## SiC [F-43m], B on Si's site at the C core of the 90° Shockley partial, Burgers vector 1/6⟨112⟩, line along ⟨110⟩, glide plane (111), core structure: glide set, with the double-period reconstruction, one defect per 12.3 Å of line
DFT-r2SCAN results
remark: this method missed its lab check in Si
dislocation binding energy for a Fermi level 0.52 eV above the valence band maximum, positive if attractive: 1.11 eV
dislocation binding energy for a Fermi level 1.72 eV above the valence band maximum, positive if attractive: 0.54 eV

## silicon [Fd3̄m], Ar_i at the core of the undissociated 60° dislocation, Burgers vector 1/2⟨110⟩, line along ⟨110⟩, glide plane (111), core structure: glide set, with a 5/7 ring and its core atoms paired along the line, one defect per 15.4 Å of line
DFT-r2SCAN results
remark: this method missed its lab check
dislocation binding energy for a Fermi level 0.21 eV above the valence band maximum, positive if attractive: 4.91 eV
dislocation binding energy for a Fermi level 0.34 eV above the valence band maximum, positive if attractive: 4.91 eV